We ran MS-PBEl on W_Ta (site 1 of 2) in intermetallic TaIr (space group Pmma) (1 in 12) and found that its DOS near EF (about ±0.4 eV) is 0.709 states/eV per atom.

We ran LDA (VWN) on Ba2RuAlO6 (barium ruthenium aluminum oxide) (space group Fm-3m) (remark: not the ground state) and found that its DOS near EF (about ±0.4 eV) is 0.381 states/eV per atom, its spin polarization near EF is 10.49 % and its largest on-site spin moment is 1.274 μ_B.

We ran HSE06+D3(BJ) on NbSe2 (niobium selenide) (space group Cm) and found that its DOS near EF (about ±0.4 eV) is 0.598 states/eV per atom.

When Fe3Co2Ni3 (space group P3m1) is calculated with DFT (LDA), the DOS near EF (about ±0.4 eV) is 1.423 states/eV per atom, the spin polarization near EF is -8.40 % and the largest on-site spin moment is 2.163 μ_B.

We ran DFT-PBEsol on O_i^0 in InAl5N4P2 (space group Cm) (36-atom cell) and found that its DOS near EF (about ±0.4 eV) is 0.083 states/eV per atom.

We ran MVS on V_Se^0 (site 6 of 7) in Ti2Pt2Se7Te (space group Pm) (24-atom cell) and found that its DOS near EF (about ±0.4 eV) is 0.386 states/eV per atom.

We ran DFT (LDA) on MoSi2-type Ti2Pd and found that its DOS near EF (about ±0.4 eV) is 0.798 states/eV per atom.

When V_Pd^0 in intermetallic LaPdAg2In4 (space group R-3m) (32-atom cell) is calculated with r2SCAN+D3(BJ)-ATM, the DOS near EF (about ±0.4 eV) is 0.409 states/eV per atom.

When V_Cu^0 (next to 8 Cu) in intermetallic RuNiCu9Al (space group P3m1) (36-atom cell) is calculated with DFT-r2SCAN, the DOS near EF (about ±0.4 eV) is 0.628 states/eV per atom.

We ran DFT-PBEsol on Hg substituting for Ga (site 2 of 3) in Ca2Ir3ZnGa4 (space group P-4m2) (1 in 16) and found that its DOS near EF (about ±0.4 eV) is 0.448 states/eV per atom.

When V_Fe^0 in intermetallic MoFe4 (space group I4/m) (25-atom cell) is calculated with DFT-r2SCAN (remark: doubtful), the DOS near EF (about ±0.4 eV) is 0.633 states/eV per atom, the spin polarization near EF is -8.94 %, the net spin magnetic moment per cell is 42.51 μ_B and the largest on-site spin moment is 2.622 μ_B.

We ran DFT-r2SCAN on Cu3Au-type TaIr3 and found that its DOS near EF (about ±0.4 eV) is 0.352 states/eV per atom.

We ran DFT-HSE06 on V_Al^0 (next to 7 Al, 6 Cu and 1 Zr) in intermetallic ZrCu5Al7 (space group C2) (26-atom cell) and found that its DOS near EF (about ±0.4 eV) is 0.249 states/eV per atom.

We ran HISS on the (100) surface of TiCu4 (space group Pnma) (8.9 Å film) and found that its DOS near EF (about ±0.4 eV) is 0.352 states/eV per atom.

We ran DFT-HSE06 on Fe_Pd in intermetallic Sc2Pd2Ag (space group P4/mbm) (1 in 12) and found that its DOS near EF (about ±0.4 eV) is 0.519 states/eV per atom.

We ran DFT-PBEsol on Chevrel-phase NaMo6Se8 and found that its DOS near EF (about ±0.4 eV) is 0.551 states/eV per atom.

We ran optB88-vdW on intermetallic La2Rh3Hg (space group R-3m) and found that its DOS near EF (about ±0.4 eV) is 0.647 states/eV per atom.

When Ar_i^0 in intermetallic Ca6AuAg (space group I4/mmm) (32-atom cell) is calculated with rMS-RPBEl, the DOS near EF (about ±0.4 eV) is 0.818 states/eV per atom.

We ran DFT-PBEsol on Ca substituting for Mg (site 2 of 2) in Mg2ScWO6 (space group R3) (1 in 8) and found that its DOS near EF (about ±0.4 eV) is 0.532 states/eV per atom.

We ran DFT-HSE06 on Sr2Pd4PSb3 (space group P-4m2) and found that its DOS near EF (about ±0.4 eV) is 0.402 states/eV per atom.

We ran LDA+SOC on MgRuO3 (space group P6322) and found that its DOS near EF (about ±0.4 eV) is 0.563 states/eV per atom.

We ran DFT-HSE06 on Rb_Ba in intermetallic BaAg3In4 (space group P4/mmm) (1 in 4) and found that its DOS near EF (about ±0.4 eV) is 0.374 states/eV per atom.

When NiCu8Al3 (space group C2) is calculated with HSE12s, the DOS near EF (about ±0.4 eV) is 0.259 states/eV per atom.

When W_Zr (next to 6 C) in Zr8In2C3N3 (space group P-3m1) (1 in 24) is calculated with DFT-r2SCAN, the DOS near EF (about ±0.4 eV) is 0.285 states/eV per atom.

We ran r2SCAN+SOC on Sc3SiS2 (space group C2/m) and found that its DOS near EF (about ±0.4 eV) is 0.307 states/eV per atom.

We ran DFT-r2SCAN on intermetallic FeNi7 (space group P-6m2) and found that its DOS near EF (about ±0.4 eV) is 1.164 states/eV per atom, its spin polarization near EF is -75.12 % and its largest on-site spin moment is 2.799 μ_B.

We ran DFT-HSE06 on Ag_Mg in intermetallic MgSc2Au (space group P4/mmm) (1 in 8) and found that its DOS near EF (about ±0.4 eV) is 0.380 states/eV per atom.

We ran HISS on Sn_i^0 in intermetallic CuRh2Sn2 (space group Pmma) (30-atom cell) and found that its DOS near EF (about ±0.4 eV) is 0.284 states/eV per atom.

When CeRh3B (cerium rhodium boride) (space group Pm-3m) is calculated with DFT-PBEsol (remark: doubtful: the average over energy may be far from the value at the Fermi level itself, and can even change the other way), the DOS near EF (about ±0.4 eV) is 2.861 states/eV per atom.

We ran N12 on In_Al in intermetallic Ag5Al2 (space group P-1) (1 in 8) and found that its DOS near EF (about ±0.4 eV) is 0.279 states/eV per atom.

We ran r2SCAN+SOC on intermetallic Rh3Zn (space group I4/mmm) and found that its DOS near EF (about ±0.4 eV) is 0.815 states/eV per atom.

When V_Ba^0 in Ba2As (barium arsenide) (space group Fm-3m) (24-atom cell) is calculated with SOGGA, the DOS near EF (about ±0.4 eV) is 0.682 states/eV per atom.